DFT results

TiSiC2 (space group P3m1) was studied in MACE-MPA-0 (machine-learned potential), where its Hill-averaged shear modulus G_H equals 75.85 GPa, its aggregate Young's modulus Y (VRH) equals 199.6 GPa, its elastic constant C11 equals 312.7 GPa, its elastic constant C12 equals 133.1 GPa, its elastic constant C13 equals 101.1 GPa and its elastic constant C33 equals 328.4 GPa.
Within MACE-MPA-0 (machine-learned potential), Al2Ga2Ba (space group Imm2) is found to have a Hill-averaged shear modulus G_H of 28.42 GPa and an aggregate Young's modulus Y (VRH) of 71.70 GPa.
Within SevenNet-0 (machine-learned potential), ordered GaP0.5As0.5 (space group P3m1) is found to have a Hill-averaged shear modulus G_H of 28.81 GPa, an aggregate Young's modulus Y (VRH) of 75.52 GPa, an elastic constant C11 of 105.4 GPa, an elastic constant C12 of 46.83 GPa, an elastic constant C13 of 44.02 GPa and an elastic constant C33 of 117.5 GPa.
Within PBE, TaLi2PO6 (space group R-3) is found to have a Hill-averaged shear modulus G_H of 125.0 GPa, an aggregate Young's modulus Y (VRH) of 305.4 GPa, an elastic constant C11 of 340.1 GPa, an elastic constant C12 of 55.89 GPa and an elastic constant C13 of 137.0 GPa.
AlGaIn2O6 (space group P-6m2) was studied in PBEsol, where its Hill-averaged shear modulus G_H equals 83.31 GPa, its aggregate Young's modulus Y (VRH) equals 218.3 GPa, its elastic constant C11 equals 289.4 GPa, its elastic constant C12 equals 152.6 GPa and its elastic constant C13 equals 136.0 GPa.
NbBiAlLiO6 (space group Pm) was studied in CHGNet 0.3.0 (machine-learned potential) (remark: doubtful: it relaxed to a cell whose proportions differ from the given one's by over 8%), where its Hill-averaged shear modulus G_H equals 30.38 GPa, its aggregate Young's modulus Y (VRH) equals 78.70 GPa, its isotropic Poisson ratio (VRH) equals 0.295, its longitudinal wave velocity of the polycrystalline aggregate equals 4.307 km s⁻¹, its S-wave velocity of the polycrystalline material equals 2.321 km s⁻¹ and its Debye temperature from elastic constants equals 330.5 K.
BeCd4Te5 (space group R3m) was studied in PET-MAD-S 1.6 (machine-learned potential), where its Hill-averaged shear modulus G_H equals 13.80 GPa, its aggregate Young's modulus Y (VRH) equals 37.15 GPa, its elastic constant C11 equals 58.79 GPa, its elastic constant C12 equals 29.48 GPa, its elastic constant C13 equals 27.81 GPa and its elastic constant C33 equals 76.78 GPa.
AlLu4LiS8 (space group F-43m) was studied in MACE-MPA-0 (machine-learned potential), where its Hill-averaged shear modulus G_H equals 27.03 GPa, its aggregate Young's modulus Y (VRH) equals 70.05 GPa, its elastic constant C11 equals 86.19 GPa, its elastic constant C12 equals 42.62 GPa and its elastic constant C44 equals 31.23 GPa.